Calculated properties

GaPSeS3 in P1 was studied in DFT (r2SCAN), where its shear modulus equals 17.6 GPa, its Young's modulus equals 42.9 GPa, its Poisson ratio equals 0.22, its density equals 3.20 g/cm³, its hydrostatic bulk modulus equals 23.8 GPa and its universal anisotropy index equals 2.1. In the lab, SrCrF4 (I-4c2) shows a density of 4.11 g/cm³ (direct density measurement). SrCrF4 in I4/mcm was studied in r2SCAN+U, where its shear modulus equals 29.8 GPa, its Young's modulus equals 78.5 GPa, its Poisson ratio equals 0.32, its density equals 4.07 g/cm³, its hydrostatic bulk modulus equals 71.2 GPa and its universal anisotropy index equals 0.15. Within DFT (r2SCAN), GeMn<sub>4</sub>V<sub>3</sub> in #47 is found to have a shear modulus of 76.3 GPa, a Young's modulus of 184 GPa, a Poisson ratio of 0.20, a density of 6.72 g/cm³, a hydrostatic bulk modulus of 104 GPa and a universal anisotropy index of 0.46. Within DFT (r2SCAN), NiPSc in #62 is found to have a shear modulus of 97.3 GPa, a Young's modulus of 242 GPa, a Poisson ratio of 0.24, a density of 5.39 g/cm³, a hydrostatic bulk modulus of 158 GPa and a universal anisotropy index of 0.06. Within DFT (r2SCAN), antiperovskite Ca<sub>3</sub>GeN is found to have a shear modulus of 42.6 GPa, a Young's modulus of 103 GPa, a Poisson ratio of 0.22, a density of 3.12 g/cm³, a hydrostatic bulk modulus of 60.5 GPa and a universal anisotropy index of 0.03. Within r2SCAN+rVV10, S<sub>8</sub>Sn<sub>2</sub>Zr<sub>3</sub> in #12 is found to have a shear modulus of 20.6 GPa, a Young's modulus of 54.5 GPa, a Poisson ratio of 0.32, a density of 4.02 g/cm³, a hydrostatic bulk modulus of 50.8 GPa and a universal anisotropy index of 1.4. Within DFT (r2SCAN), Mg5Rh in C2/m is found to have a shear modulus of 32.4 GPa, a Young's modulus of 80.1 GPa, a Poisson ratio of 0.24, a density of 3.20 g/cm³, a hydrostatic bulk modulus of 48.2 GPa and a universal anisotropy index of 3.4. Within r2SCAN+U, AlCrMoO<sub>6</sub> in #102 is found to have a shear modulus of 121 GPa, a Young's modulus of 309 GPa, a Poisson ratio of 0.27, a density of 5.02 g/cm³, a hydrostatic bulk modulus of 227 GPa and a universal anisotropy index of 1.4. AsSe<sub>3</sub>Ta<sub>3</sub> in #176 was studied in DFT (r2SCAN), where its shear modulus equals 51.8 GPa, its Young's modulus equals 131 GPa, its Poisson ratio equals 0.27, its density equals 9.47 g/cm³, its hydrostatic bulk modulus equals 90.6 GPa and its universal anisotropy index equals 0.79. Within DFT (r2SCAN), Rh3Te4 in C2/m is found to have a shear modulus of 39.6 GPa, a Young's modulus of 104 GPa, a Poisson ratio of 0.31, a density of 8.75 g/cm³, a hydrostatic bulk modulus of 89.2 GPa and a universal anisotropy index of 0.40. Within DFT (r2SCAN), CuGe<sub>2</sub>PdSr in #119 is found to have a shear modulus of 36.2 GPa, a Young's modulus of 94.9 GPa, a Poisson ratio of 0.31, a density of 6.97 g/cm³, a hydrostatic bulk modulus of 83.7 GPa and a universal anisotropy index of 0.29. Within r2SCAN+rVV10, ordered YSb<sub>0.25</sub>As<sub>0.5</sub>P<sub>0.25</sub> in #10 is found to have a shear modulus of 54.0 GPa, a Young's modulus of 132 GPa, a Poisson ratio of 0.22, a density of 5.41 g/cm³, a hydrostatic bulk modulus of 80.0 GPa and a universal anisotropy index of 0.63.